DFT results

1. O-terminated TiN(111) (1 ML of O on the sites of the next N layer, with H on one third of the O atoms), Hf atom (in C6H18HfN3; bonded to 3 N, and to O of the surface) of the adsorbed product of the step O-H* + Hf(NMe2)4 → O-Hf(NMe2)3* + HNMe2, coverage 1.08 per nm²: r2SCAN+rVV10 (remark: an idealized termination; the product may have lower forms) Hf–N bond length 2.02 Å, adsorbate–substrate bond distance d(Hf–O) 2.08 Å, height z (z = 0 at the top heavy atom of the adsorbate-free surface) 2.1 Å